DFT results

r²SCAN run on Sn7Ru2Ba3 (Cmmm) finished: imaginary part of the dielectric constant due to interband transitions at 3 eV = 12, imaginary part of the dielectric constant due to interband transitions at 5 eV = 6.8
r²SCAN run on TiY5As6 (C2/m) finished: imaginary part of the dielectric constant due to interband transitions at 3 eV = 11, imaginary part of the dielectric constant due to interband transitions at 5 eV = 8.9
r²SCAN run on BaCuIn4 (Pmma) finished: imaginary part of the dielectric constant due to interband transitions at 0.5 eV = 61, imaginary part of the dielectric constant due to interband transitions at 0.75 eV = 47, imaginary part of the dielectric constant due to interband transitions at 1 eV = 48, imaginary part of the dielectric constant due to interband transitions at 1.25 eV = 44, imaginary part of the dielectric constant due to interband transitions at 1.5 eV = 33, imaginary part of the dielectric constant due to interband transitions at 2 eV = 31
r²SCAN+rVV10 run on CuFr2O2 (I4/mmm) finished: imaginary part of the dielectric constant due to interband transitions at 3 eV = 0.01, imaginary part of the dielectric constant due to interband transitions at 5 eV = 2.8
r²SCAN run on anti-ThCr2Si2-type BiCe2O2 finished: imaginary part of the dielectric constant due to interband transitions at 3 eV = 6.1, imaginary part of the dielectric constant due to interband transitions at 5 eV = 7.1
r²SCAN run on Ca2Pd3ZnAl4 (P-4m2) finished: imaginary part of the dielectric constant due to interband transitions at 0.5 eV = 119, imaginary part of the dielectric constant due to interband transitions at 0.75 eV = 53, imaginary part of the dielectric constant due to interband transitions at 1 eV = 37, imaginary part of the dielectric constant due to interband transitions at 1.25 eV = 24, imaginary part of the dielectric constant due to interband transitions at 1.5 eV = 16, imaginary part of the dielectric constant due to interband transitions at 2 eV = 10
r²SCAN run on Zn3CuTa2 (P6_3/mmc) finished: imaginary part of the dielectric constant due to interband transitions at 3 eV = 11, imaginary part of the dielectric constant due to interband transitions at 5 eV = 8.3
r²SCAN run on Ga4NiHo (Cmcm) finished: imaginary part of the dielectric constant due to interband transitions at 3 eV = 19, imaginary part of the dielectric constant due to interband transitions at 5 eV = 8.0
r²SCAN run on PtV8Nb3 (R3m) finished: imaginary part of the dielectric constant due to interband transitions at 3 eV = 19, imaginary part of the dielectric constant due to interband transitions at 5 eV = 13
r²SCAN run on In2NiLa (Cmcm) finished: imaginary part of the dielectric constant due to interband transitions at 0.5 eV = 49, imaginary part of the dielectric constant due to interband transitions at 0.75 eV = 33, imaginary part of the dielectric constant due to interband transitions at 1 eV = 33, imaginary part of the dielectric constant due to interband transitions at 1.25 eV = 30, imaginary part of the dielectric constant due to interband transitions at 1.5 eV = 26, imaginary part of the dielectric constant due to interband transitions at 2 eV = 20
r²SCAN run on RhFeMn2 (I-4m2) finished: imaginary part of the dielectric constant due to interband transitions at 3 eV = 23, imaginary part of the dielectric constant due to interband transitions at 5 eV = 7.2
r²SCAN run on BaNiRhCu (R3m) finished: imaginary part of the dielectric constant due to interband transitions at 3 eV = 12, imaginary part of the dielectric constant due to interband transitions at 5 eV = 4.6
r²SCAN run on Ga5CuZr (P4/mmm) finished: imaginary part of the dielectric constant due to interband transitions at 0.5 eV = 78, imaginary part of the dielectric constant due to interband transitions at 0.75 eV = 59, imaginary part of the dielectric constant due to interband transitions at 1 eV = 48, imaginary part of the dielectric constant due to interband transitions at 1.25 eV = 35, imaginary part of the dielectric constant due to interband transitions at 1.5 eV = 33, imaginary part of the dielectric constant due to interband transitions at 2 eV = 27
r²SCAN run on ZnPt2Se3 (P-3m1) finished: imaginary part of the dielectric constant due to interband transitions at 0.5 eV = 46, imaginary part of the dielectric constant due to interband transitions at 0.75 eV = 34, imaginary part of the dielectric constant due to interband transitions at 1 eV = 27, imaginary part of the dielectric constant due to interband transitions at 1.25 eV = 21, imaginary part of the dielectric constant due to interband transitions at 1.5 eV = 14, imaginary part of the dielectric constant due to interband transitions at 2 eV = 19
r²SCAN run on Al11Ni4 (P-1) finished: imaginary part of the dielectric constant due to interband transitions at 3 eV = 17, imaginary part of the dielectric constant due to interband transitions at 5 eV = 8.0
r²SCAN run on Rh4RuV (Cmmm) finished: imaginary part of the dielectric constant due to interband transitions at 3 eV = 20, imaginary part of the dielectric constant due to interband transitions at 5 eV = 5.3
r²SCAN run on Ag3Pd3Sc2 (P6_3/mmc) finished: imaginary part of the dielectric constant due to interband transitions at 0.5 eV = 62, imaginary part of the dielectric constant due to interband transitions at 0.75 eV = 45, imaginary part of the dielectric constant due to interband transitions at 1 eV = 29, imaginary part of the dielectric constant due to interband transitions at 1.25 eV = 28, imaginary part of the dielectric constant due to interband transitions at 1.5 eV = 27, imaginary part of the dielectric constant due to interband transitions at 2 eV = 28
r²SCAN+rVV10 run on NiNb2S6 (C2/m) finished: imaginary part of the dielectric constant due to interband transitions at 3 eV = 8.3, imaginary part of the dielectric constant due to interband transitions at 5 eV = 12
r²SCAN run on Sc3ZnAl3Ge2 (P-62m) finished: imaginary part of the dielectric constant due to interband transitions at 3 eV = 17, imaginary part of the dielectric constant due to interband transitions at 5 eV = 9.4
r²SCAN run on La2Pt5Al3 (Ibam) finished: imaginary part of the dielectric constant due to interband transitions at 0.5 eV = 91, imaginary part of the dielectric constant due to interband transitions at 0.75 eV = 59, imaginary part of the dielectric constant due to interband transitions at 1 eV = 42, imaginary part of the dielectric constant due to interband transitions at 1.25 eV = 29, imaginary part of the dielectric constant due to interband transitions at 1.5 eV = 23, imaginary part of the dielectric constant due to interband transitions at 2 eV = 14
r²SCAN run on Sc4CPS2 (P2/m) finished: imaginary part of the dielectric constant due to interband transitions at 0.5 eV = 1.6, imaginary part of the dielectric constant due to interband transitions at 0.75 eV = 2.0, imaginary part of the dielectric constant due to interband transitions at 1 eV = 0.97, imaginary part of the dielectric constant due to interband transitions at 1.25 eV = 0.65, imaginary part of the dielectric constant due to interband transitions at 1.5 eV = 0.76, imaginary part of the dielectric constant due to interband transitions at 2 eV = 7.0
r²SCAN run on GaNiCoMn (F-43m) finished: imaginary part of the dielectric constant due to interband transitions at 0.5 eV = 5.3, imaginary part of the dielectric constant due to interband transitions at 0.75 eV = 4.2, imaginary part of the dielectric constant due to interband transitions at 1 eV = 6.8, imaginary part of the dielectric constant due to interband transitions at 1.25 eV = 9.1, imaginary part of the dielectric constant due to interband transitions at 1.5 eV = 11, imaginary part of the dielectric constant due to interband transitions at 2 eV = 24
r²SCAN run on ZnMn2CrN (P4/mmm) finished: imaginary part of the dielectric constant due to interband transitions at 0.5 eV = 57, imaginary part of the dielectric constant due to interband transitions at 0.75 eV = 35, imaginary part of the dielectric constant due to interband transitions at 1 eV = 21, imaginary part of the dielectric constant due to interband transitions at 1.25 eV = 22, imaginary part of the dielectric constant due to interband transitions at 1.5 eV = 28, imaginary part of the dielectric constant due to interband transitions at 2 eV = 18
r²SCAN run on Ir5Sc2GeSi2 (P4/mbm) finished: imaginary part of the dielectric constant due to interband transitions at 0.5 eV = 43, imaginary part of the dielectric constant due to interband transitions at 0.75 eV = 21, imaginary part of the dielectric constant due to interband transitions at 1 eV = 15, imaginary part of the dielectric constant due to interband transitions at 1.25 eV = 13, imaginary part of the dielectric constant due to interband transitions at 1.5 eV = 13, imaginary part of the dielectric constant due to interband transitions at 2 eV = 14
r²SCAN run on Ca5Sn2 (Cccm) finished: imaginary part of the dielectric constant due to interband transitions at 3 eV = 11, imaginary part of the dielectric constant due to interband transitions at 5 eV = 4.3
r²SCAN run on Al5Mg (P1) finished: imaginary part of the dielectric constant due to interband transitions at 0.5 eV = 195, imaginary part of the dielectric constant due to interband transitions at 0.75 eV = 139, imaginary part of the dielectric constant due to interband transitions at 1 eV = 85, imaginary part of the dielectric constant due to interband transitions at 1.25 eV = 55, imaginary part of the dielectric constant due to interband transitions at 1.5 eV = 35, imaginary part of the dielectric constant due to interband transitions at 2 eV = 15
r²SCAN run on PdCa3 (Pnma) finished: imaginary part of the dielectric constant due to interband transitions at 3 eV = 3.2, imaginary part of the dielectric constant due to interband transitions at 5 eV = 2.6
r²SCAN run on AlInCa (P-6m2) finished: imaginary part of the dielectric constant due to interband transitions at 3 eV = 13, imaginary part of the dielectric constant due to interband transitions at 5 eV = 4.7
r²SCAN+rVV10 run on Bi3Ni (Pnma) finished: imaginary part of the dielectric constant due to interband transitions at 0.5 eV = 93, imaginary part of the dielectric constant due to interband transitions at 0.75 eV = 62, imaginary part of the dielectric constant due to interband transitions at 1 eV = 50, imaginary part of the dielectric constant due to interband transitions at 1.25 eV = 34, imaginary part of the dielectric constant due to interband transitions at 1.5 eV = 28, imaginary part of the dielectric constant due to interband transitions at 2 eV = 25
r²SCAN run on SnPdNiHf (F-43m) finished: imaginary part of the dielectric constant due to interband transitions at 0.5 eV = 19, imaginary part of the dielectric constant due to interband transitions at 0.75 eV = 15, imaginary part of the dielectric constant due to interband transitions at 1 eV = 23, imaginary part of the dielectric constant due to interband transitions at 1.25 eV = 23, imaginary part of the dielectric constant due to interband transitions at 1.5 eV = 18, imaginary part of the dielectric constant due to interband transitions at 2 eV = 19
r²SCAN run on Y2Ru3Sn5 (Ibam) finished: imaginary part of the dielectric constant due to interband transitions at 3 eV = 15, imaginary part of the dielectric constant due to interband transitions at 5 eV = 12
r²SCAN run on Cu5ZnAl (Cmcm) finished: imaginary part of the dielectric constant due to interband transitions at 3 eV = 9.0, imaginary part of the dielectric constant due to interband transitions at 5 eV = 6.1